| compound | symmetry | theory | result |
|---|---|---|---|
| Ba$_{4}$AgAuI$_{2}$ | #10 | r²SCAN+rVV10 | orbital-resolved DOS at E$_{F}$ for Ba 5d (eV⁻¹ per Ba atom) 0.30; orbital-resolved DOS at E$_{F}$ for Ag 4d (eV⁻¹ per Ag atom) 0.005; orbital-resolved DOS at E$_{F}$ for Au 5d (eV⁻¹ per Au atom) 0.007; orbital-resolved DOS at E$_{F}$ for I 5p (eV⁻¹ per I atom) 0.016 |
| Ag$_{2}$ZnZr$_{2}$F$_{14}$ | #12 | DFT (r2SCAN) | m*$_{DOS}$ (electrons) 6.3 m_0; effective conduction band density of states (300 K) 4e+20 cm^-3; energy separation to the next conduction band of the same spin 0.06 eV; effective mass of a hole (m*$_{h}$) 4.5 m_0; m*$_{DOS}$,h 5.6 m_0; VB effective density of states at room temperature 3.3e+20 cm^-3 |
| TaVB$_{2}$ | #38 | DFT (r2SCAN) | C$_{abs}$/V of a small sphere in water (400–700 nm) 14 μm²/μm³; C$_{abs}$/V of a small sphere in water (700–1350 nm) 4.5 μm²/μm³ |
| MgIrPdGa | #47 | DFT (r2SCAN) | spectral extent of optical hyperbolicity 0.00 eV; absorptive part ε$_{2}$ of the interband dielectric function averaged from 800 to 2500 nm 25 |
| Sc$_{4}$MoRu$_{5}$ | #123 | DFT (r2SCAN) | formation energy from the elements -0.47 eV per atom |
| AgCu2SiF8 | P-1 | r²SCAN+U | volume magnetization μ$_{0M}$ 0.079 T |
| C-type Pr$_{2}$O$_{3}$ | - | DFT (r2SCAN) | B/G 2.58; longitudinal sound velocity 5.63 km s⁻¹; transverse acoustic velocity 2.85 km s⁻¹; average sound velocity 3.19 km s⁻¹; θ$_{Debye}$ 364 K; minimum lattice thermal conductivity κ$_{min}$ 0.92 W m⁻¹ K⁻¹ |
| Hf$_{3}$NiRh$_{2}$Al$_{3}$ | #189 | DFT (r2SCAN) | electric field gradient V$_{zz}$ at Hf 13.5 ×10²¹ V/m²; EFG asymmetry parameter η at the Hf site 0.18; Hf quadrupolar coupling magnitude 1096 MHz; highest-frequency Hf NQR line 234 MHz; electric field gradient V$_{zz}$ at Ni 3.56 ×10²¹ V/m²; EFG asymmetry parameter η at the Ni site 0.00 |